a-Al2O3/a-InGaZn4O7 stack, Zn atom (bonded to 3 O at 1.91 to 1.97 Å and 1 F at 2.07 Å; bonded to the added F; 1.5 Å into the amorphous InGaZn4O7 from the interface) at an O vacancy with added F (charge +1; 0.3 Å into the amorphous Al2O3 from the interface) in a stack
functional: HSE06 ΔSCF
remark: atoms' shifts narrowly missed their lab check; one small model of the interface
zinc 2p binding energy minus its average over the interior of the amorphous InGaZn4O7 lacking the defect: 0.77 eV

a-SiO2/a-InGaZnO4 stack, Zn atom (bonded to 4 O at 1.92 to 2.08 Å; 4.5 Å from the defect's centre; 1.4 Å into the amorphous SiO2 from the interface) at an O vacancy with added N (charge +5; 2.1 Å into the amorphous InGaZnO4 from the interface) in a stack
functional: PBEsol ΔSCF on HSE06 geometries
remark: atoms' shifts narrowly missed their lab check; one small model of the interface; includes a wider rearrangement of the stack; an unsure alignment; atoms move off their sites; the passivant doesn't stay bonded at the defect
Zn 2p CLS vs. the same atom with the defect absent: 1.71 eV
Zn 2p binding-energy shift excluding final-state screening, vs. the same atom with no defect: 1.62 eV
contribution of final-state screening to the zinc 2p XPS shift compared with the same atom without the defect: 0.09 eV

amorphous Al2O3 on amorphous InGa3Zn2O8, Zn atom (bonded to 4 O at 1.89 to 2.02 Å; 2.6 Å from the defect's centre; 5.6 Å into the amorphous InGa3Zn2O8 from the interface) at an O vacancy (charge +2; 6.5 Å into the amorphous InGa3Zn2O8 from the interface) in a stack
functional: r2SCAN ΔSCF on HSE06 geometries
remark: atoms' shifts narrowly missed their lab check; one small model of the interface; includes a wider rearrangement of the stack; atoms move off their sites
zinc 2p binding energy minus its average over the interior of the amorphous InGa3Zn2O8 lacking the defect: 1.08 eV

In-Zn-O in the amorphous phase (In:Zn at. ratio 1:2), Zn atom (neighbours O at 1.94, 1.95 and 1.96 Å; H at 1.78 Å; nearest metal Zn at 3.12 Å; 1.78 Å from the defect) at an O vacancy with two H 4.1 and 4.2 Å away (charge 0; as two H on metals; the missing O was bonded to 4 In; the metals nearest to the vacant site are In at 2.3 Å, In at 2.6 Å, In at 2.6 Å, In at 2.8 Å and Zn at 3.0 Å)
functional: r2SCAN ΔSCF
remark: not checked against measurements; a learned potential made the glass
Zn 2p chemical shift in binding energy, referenced to the average of all Zn sites in the defect-free film: 0.11 eV

amorphous In-Ga-Zn oxide (In:Ga:Zn = 1:4:1), Zn atom (with a share of the trapped electrons; neighbours O at 1.89, 1.96 and 2.49 Å; nearest metal Ga at 2.40 Å; 1.46 Å from the defect) at an O vacancy (charge 0; the missing O was bonded to 1 Ga and 2 Zn; nearest metals Zn at 1.5 Å, Ga at 1.7 Å, Zn at 1.9 Å, Ga at 3.2 Å and In at 3.6 Å)
functional: HSE06 ΔSCF on r2SCAN geometries
remark: not checked against measurements; a learned potential made the glass; includes a lasting rearrangement of the glass
Zn 2p chemical shift in binding energy, referenced to the average of all Zn sites in the defect-free film: 0.49 eV

In-Zn-O in the amorphous phase (In:Zn at. ratio 1:3), Zn atom (neighbours O at 1.86, 1.87 and 1.94 Å; nearest metal Zn at 3.03 Å; 2.13 Å from the defect) at an O vacancy (charge +2; the missing O was bonded to 1 In and 3 Zn; nearest metals Zn at 2.1 Å, Zn at 2.1 Å, In at 2.5 Å, Zn at 2.8 Å and In at 3.3 Å)
functional: HSE06 ΔSCF on r2SCAN geometries
remark: not checked against measurements; a learned potential made the glass; without the cell's charged background, about 0.2 eV higher per unit of positive charge
Zn 2p chemical shift in binding energy, referenced to the average of all Zn sites in the defect-free film: 0.92 eV

amorphous Ga-Zn oxide (Ga:Zn = 1:1), Zn atom (neighbours O at 1.88, 1.93, 2.01 and 2.25 Å; nearest metal Ga at 2.84 Å; 2.48 Å from the defect) at interstitial H (charge +1; as a hydroxyl; nearest metals Ga at 2.3 Å, Zn at 2.4 Å, Zn at 2.5 Å, Ga at 2.7 Å and Ga at 2.8 Å)
functional: LAK ΔSCF on r2SCAN geometries
remark: not checked against measurements; a learned potential made the glass; without the cell's charged background, about 0.2 eV higher per unit of positive charge
Zn 2p chemical shift in binding energy, referenced to the average of all Zn sites in the defect-free film: 0.71 eV

In-Zn-O in the amorphous phase (In:Zn at. ratio 1:5), Zn atom (neighbours O at 1.96, 2.00, 2.02 and 2.02 Å; nearest metal Zn at 3.07 Å), quenched, defect-free, sample ID 6
functional: HSE06 ΔSCF on r2SCAN geometries
remark: not checked against measurements; a learned potential made the glass
Zn 2p chemical shift in binding energy, referenced to the average of all Zn sites in the defect-free film: -0.08 eV

amorphous mixed oxide of indium, gallium and zinc in the atomic proportions 3:2:1, Zn atom (neighbours O at 1.97, 2.04, 2.09 and 2.25 Å; H at 1.73 Å; nearest metal Zn at 3.16 Å; 1.73 Å from the defect) at interstitial H (charge -1; as H on metal; nearest metals Zn at 1.7 Å, In at 2.0 Å, Ga at 3.0 Å, In at 3.3 Å and Zn at 3.4 Å)
functional: HSE06 ΔSCF on r2SCAN geometries
remark: not checked against measurements; a learned potential made the glass; usually not the lowest form at this charge; includes a lasting rearrangement of the glass; without the cell's charged background, about 0.2 eV higher per unit of positive charge
Zn 2p chemical shift in binding energy, referenced to the average of all Zn sites in the defect-free film: -0.22 eV

amorphous mixed oxide of indium, gallium and zinc in the atomic proportions 3:1:1, Zn atom (neighbours O at 2.00, 2.02, 2.05 and 2.11 Å; H at 1.72 Å; nearest metal In at 2.81 Å; 1.72 Å from the defect) at interstitial H (charge -1; as H on metal; nearest metals Zn at 1.7 Å, In at 1.8 Å, Zn at 2.8 Å, Ga at 3.1 Å and In at 3.2 Å)
functional: HSE06 ΔSCF on r2SCAN geometries
remark: not checked against measurements; a learned potential made the glass; usually not the lowest form at this charge; without the cell's charged background, about 0.2 eV higher per unit of positive charge
Zn 2p chemical shift in binding energy, referenced to the average of all Zn sites in the defect-free film: 0.08 eV

Ga-Zn-O in the amorphous phase (Ga:Zn at. ratio 2:1), Zn atom (with a share of the trapped electrons; neighbours O at 1.92 and 2.06 Å; nearest metal Zn at 2.42 Å; 1.62 Å from the defect) at an O vacancy (charge 0; the missing O was bonded to 2 Ga and 2 Zn; nearest metals Zn at 1.6 Å, Zn at 1.6 Å, Ga at 1.9 Å, Ga at 2.5 Å and Ga at 3.5 Å)
functional: r2SCAN ΔSCF
remark: not checked against measurements; a learned potential made the glass
Zn 2p chemical shift in binding energy, referenced to the average of all Zn sites in the defect-free film: 0.76 eV

In-Zn-O in the amorphous phase (In:Zn at. ratio 1:1), Zn atom (neighbours O at 1.99, 2.01, 2.03 and 2.08 Å; nearest metal Zn at 2.96 Å; 2.26 Å from the defect) at interstitial H (charge +1; as a hydroxyl; nearest metals Zn at 2.3 Å, Zn at 2.3 Å, Zn at 2.6 Å, In at 2.6 Å and In at 2.8 Å)
functional: HSE06 ΔSCF on r2SCAN geometries
remark: not checked against measurements; a learned potential made the glass; without the cell's charged background, about 0.2 eV higher per unit of positive charge
Zn 2p chemical shift in binding energy, referenced to the average of all Zn sites in the defect-free film: 0.46 eV

cuprite Cu2O, oxygen-site vacancy paired with zinc at the copper position, charge +1, atom: Zn with 1 O at 1.93 Å and 3 Cu at 2.46 to 2.48 Å, part of the defect
functional: HSE06 ΔSCF on r2SCAN geometries
remark: such values missed their lab check, which had only other elements
Zn 2p binding energy minus that of zinc substituting for copper in charge state +1: -0.34 eV

amorphous InGaZnO4 (cooled at 3 K/ps), Zn atom (neighbours O at 1.97, 1.99 and 2.02 Å; H at 1.66 Å; nearest metal Zn at 3.02 Å; 1.66 Å from the defect) at an O vacancy holding one H (charge -1; as H on metal; the missing O was bonded to 2 In and 2 Zn; nearest metals In at 1.7 Å, Zn at 1.9 Å, In at 2.1 Å, Zn at 2.4 Å and Ga at 3.4 Å)
functional: r2SCAN ΔSCF
remark: not checked against measurements; a learned potential made the glass; it may ionize in a larger cell; metals trap two of the electrons, and in HSE06 such forms are almost never as stable as charge +1; without the cell's charged background, about 0.2 eV higher per unit of positive charge
Zn 2p chemical shift in binding energy, referenced to the average of all Zn sites in the defect-free film: 0.07 eV

amorphous In-Ga-Zn oxide (In:Ga:Zn = 1:3:6), Zn atom (neighbours O at 1.98, 1.99, 2.07 and 2.30 Å; H at 1.65 Å; nearest metal Zn at 2.61 Å; 1.65 Å from the defect) at interstitial H (charge -1; as H on metal; nearest metals Zn at 1.7 Å, Zn at 1.7 Å, Ga at 2.9 Å, Zn at 3.1 Å and Ga at 3.4 Å)
functional: LAK ΔSCF on r2SCAN geometries
remark: not checked against measurements; a learned potential made the glass; usually not the lowest form at this charge; without the cell's charged background, about 0.2 eV higher per unit of positive charge
Zn 2p chemical shift in binding energy, referenced to the average of all Zn sites in the defect-free film: -0.20 eV

amorphous mixed oxide of indium, gallium and zinc in the atomic proportions 1:1:2, Zn atom (neighbours O at 1.94, 1.99 and 2.04 Å; H at 1.64 Å; nearest metal Zn at 2.70 Å; 1.64 Å from the defect) at an O vacancy with one H 2.1 Å away (charge -1; as H on metal; the missing O was bonded to 2 Ga and 1 Zn; the metals nearest to the vacant site are Ga at 1.4 Å, Ga at 1.4 Å, Zn at 2.1 Å, In at 3.1 Å and Zn at 3.1 Å)
functional: HSE06 ΔSCF on r2SCAN geometries
remark: not checked against measurements; a learned potential made the glass; metals trap two of the electrons, and in HSE06 such forms are almost never as stable as charge +1; without the cell's charged background, about 0.2 eV higher per unit of positive charge
Zn 2p chemical shift in binding energy, referenced to the average of all Zn sites in the defect-free film: -0.23 eV

amorphous mixed oxide of indium, gallium and zinc in the atomic proportions 5:1:6, Zn atom (neighbours O at 1.90, 1.96, 1.98 and 1.98 Å; nearest metal In at 3.06 Å; 2.43 Å from the defect) at interstitial H (charge +1; as a hydroxyl; nearest metals Zn at 2.4 Å, Zn at 2.4 Å, In at 2.6 Å, Ga at 2.7 Å and In at 2.9 Å)
functional: HSE06 ΔSCF on r2SCAN geometries
remark: not checked against measurements; a learned potential made the glass; without the cell's charged background, about 0.2 eV higher per unit of positive charge
Zn 2p chemical shift in binding energy, referenced to the average of all Zn sites in the defect-free film: 0.34 eV

amorphous Al2O3 on amorphous InGaZnO4, Zn atom (bonded to 4 O at 1.83 to 2.08 Å; 4.0 Å from the defect's centre; 2.4 Å into the amorphous InGaZnO4 from the interface) at C on O's site with added H (charge +7; 4.6 Å into the amorphous InGaZnO4 from the interface) in a stack
functional: PBEsol ΔSCF on HSE06 geometries
remark: atoms' shifts narrowly missed their lab check; one small model of the interface; includes a wider rearrangement of the stack; an unsure alignment; atoms move off their sites
zinc 2p binding energy minus its average over the interior of the amorphous InGaZnO4 lacking the defect: 1.30 eV
Zn 2p ΔBE (initial-state part, ref. mean BE inside a-InGaZnO4 without the defect): 1.21 eV
core-hole screening part of the zinc 2p XPS peak shift from the mean position inside the defect-free amorphous InGaZnO4 layer: 0.09 eV

amorphous mixed oxide of indium, gallium and zinc in the atomic proportions 5:1:3, Zn atom (with a share of the trapped electrons; neighbours O at 2.01, 2.03 and 2.04 Å; nearest metal Zn at 2.66 Å; 1.55 Å from the defect) at an O vacancy (charge 0; the missing O was bonded to 2 In and 2 Zn; nearest metals Zn at 1.6 Å, Zn at 1.7 Å, In at 2.0 Å, In at 2.3 Å and Ga at 3.3 Å)
functional: LAK ΔSCF on r2SCAN geometries
remark: not checked against measurements; a learned potential made the glass; the structure isn't a minimum in HSE06
Zn 2p chemical shift in binding energy, referenced to the average of all Zn sites in the defect-free film: 0.47 eV

amorphous In-Ga-Zn oxide (In:Ga:Zn = 1:1:4), Zn atom (with a share of the trapped electrons; neighbours O at 2.03, 2.03 and 2.10 Å; nearest metal Ga at 2.49 Å; 1.74 Å from the defect) at an O vacancy holding one H (charge -1; as H on metal; the missing O was bonded to 1 Ga and 2 Zn; nearest metals Ga at 1.6 Å, Zn at 1.7 Å, Zn at 2.3 Å, Zn at 3.1 Å and Zn at 3.2 Å)
functional: r2SCAN ΔSCF
remark: not checked against measurements; a learned potential made the glass; metals trap two of the electrons, and in HSE06 such forms are almost never as stable as charge +1; without the cell's charged background, about 0.2 eV higher per unit of positive charge
Zn 2p chemical shift in binding energy, referenced to the average of all Zn sites in the defect-free film: -0.01 eV

In-Zn-O in the amorphous phase (In:Zn at. ratio 5:1), nearest metal to an H on metal at an O vacancy holding one H (charge +1)
functional: r2SCAN ΔSCF
remark: not checked against measurements; a learned potential made the glass; without the cell's charged background, about 0.2 eV higher per unit of positive charge; some sites include a lasting rearrangement of the glass
minimum Zn 2p core-level binding-energy shift over 7 Zn sites (relative to the Zn mean in the defect-free film): 0.30 eV
highest Zn 2p core-level shift among 7 Zn sites, relative to the mean Zn 2p binding energy of the defect-free film: 0.53 eV

amorphous mixed oxide of indium, gallium and zinc in the atomic proportions 1:2:1, Zn atom (with a share of the trapped electrons; neighbours O at 1.97, 2.03 and 2.28 Å; nearest metal Ga at 2.36 Å; 2.78 Å from the defect) at interstitial H (charge -1; as a hydroxyl; nearest metals Zn at 2.2 Å, Ga at 2.2 Å, In at 2.7 Å, Zn at 2.8 Å and Ga at 3.1 Å)
functional: r2SCAN ΔSCF
remark: not checked against measurements; a learned potential made the glass; metals trap two of the electrons, and in HSE06 such forms are almost never as stable as charge +1; without the cell's charged background, about 0.2 eV higher per unit of positive charge
Zn 2p chemical shift in binding energy, referenced to the average of all Zn sites in the defect-free film: -0.04 eV

a-Al2O3/a-In3GaZn2O8 stack, Zn atom (bonded to 4 O at 1.90 to 2.02 Å; 3.4 Å from the defect's centre; 1.9 Å into the amorphous In3GaZn2O8 from the interface) at an O vacancy with added 2 H (charge +4; 2.3 Å into the amorphous In3GaZn2O8 from the interface) in a stack
functional: r2SCAN ΔSCF on HSE06 geometries
remark: atoms' shifts narrowly missed their lab check; one small model of the interface; includes a wider rearrangement of the stack; an unsure alignment; the passivant doesn't stay bonded at the defect; the defect has rebonded away from its first site
Zn 2p CLS vs. the same atom with the defect absent: 0.13 eV

β-Ga2O3 (C2/m), oxygen-site vacancy paired with zinc at the gallium position, charge -1, on the O site with 3 Ga at 1.84 to 1.94 Å and the Ga site with 6 O at 1.94 to 2.07 Å, atom: Zn with 5 O at 1.98 to 2.15 Å, part of the defect
functional: r2SCAN ΔSCF
remark: such values missed their lab check, which had only other elements
Zn 2p binding energy minus that of zinc substituting for gallium in charge state -1: 0.50 eV
initial-state component of the Zn 2p XPS chemical shift, referenced to zinc substituting for gallium in the -1 charge state: 0.79 eV
core-hole screening contribution to the Zn 2p binding-energy shift with respect to substitutional Zn_Ga with charge -1: -0.29 eV